DFT results

1. monoclinic ZrO2 (P21/c), Ag on Zr's site, charge 0, spin 1/2, about C1 symmetry, nucleus: Zr with 7 O at 2.06 to 2.25 Å, 4.76 Å from the atom with the most spin: DD-PBE0 on HSE06 geometries (remark: a lower, rearranged state exists) CQ(⁹¹Zr) -32.4 MHz, integrated spin magnetization in the atom's Voronoi volume 0.001 electrons